First-principles data

rev-vdW-DF2 run on H2_ad → 2 H_ad on Ru(0001) with a preadsorbed H layer of 7.9 atoms nm⁻², slab area 1.02 × 10⁻¹⁴ cm² per cell (remark: this method missed its lab check on clean surfaces' barriers) finished: activation barrier from the adsorbed reactant = 0.14 eV, reverse activation barrier from the separately adsorbed products = 0.80 eV, energy of the transition state relative to the gas-phase reactant = -0.39 eV, energy of the transition state less that on the clean surface, both relative to the gas = 0.10 eV
rev-vdW-DF2 run on the reaction CHCHO* → HCO* + CH* on Mo(111) (remark: this method missed its lab check) finished: activation barrier from the adsorbed reactant = 0.71 eV
optB88-vdW//rev-vdW-DF2 run on the reaction CF3C(O)O* → CF3CO* + O* on Ir(211) (remark: the same calculation in rev-vdW-DF2 missed its lab check) finished: activation barrier from the adsorbed reactant = 1.20 eV
optB88-vdW//rev-vdW-DF2 run on SiF3CH3(ads) → CH3(ads) + SiF3(ads) on hexagonal MoSi2(10-11) (Si termination) (remark: the same calculation in rev-vdW-DF2 missed its lab check) finished: activation barrier from the adsorbed reactant = 2.01 eV, energy of the transition state relative to the gas-phase reactant = 1.61 eV
optB88-vdW//rev-vdW-DF2 run on CH2C(O)CHCO* → CH2C(CH)O* + CO* on Rh(111) (remark: the same calculation in rev-vdW-DF2 missed its lab check) finished: activation barrier from the adsorbed reactant = 0.81 eV
RPBE//rev-vdW-DF2 run on splitting of chemisorbed SiH3F into adsorbed SiH3 and a fluorine adatom on Si-terminated C54-type TiSi2(111) (remark: the saddle has no imaginary mode on a rigid slab) finished: activation barrier from the adsorbed reactant = 0.54 eV, energy of the transition state relative to the gas-phase reactant = 0.63 eV
optB88-vdW//rev-vdW-DF2 run on reaction Al(CH3CH(CH2)CH3)3* → Al(CH3CH(CH2)CH3)2* + CH3CH(CH2)CH3* on Al-terminated θ-CuAl2(001) precovered with 1.6 acac per nm², 1.83 nm² cell, acac: acetylacetonate (remark: the same calculation in rev-vdW-DF2 missed its lab check on clean surfaces' barriers; only an estimate, as no saddle converged) finished: activation barrier from the adsorbed reactant = 0.34 eV, energy of the transition state relative to the gas-phase reactant = -0.86 eV
r2SCAN+rVV10//rev-vdW-DF2 run on reaction Ni(iPr-amd)2* → Ni(CH3CH(CH3)NC(CH2)NCH(CH3)CH3)(iPr-amd)* + H* on Ni/Si-terminated NiSi(111) precovered with 2.6 Si per nm², 1.54 nm² cell, iPr-amd: N,N'-diisopropylacetamidinate (remark: the same calculation in rev-vdW-DF2 missed its lab check on clean surfaces' barriers; the surface itself rearranges; the layer rearranges into a higher form than its reference, and a lower one may exist) finished: activation barrier from the adsorbed reactant = 2.52 eV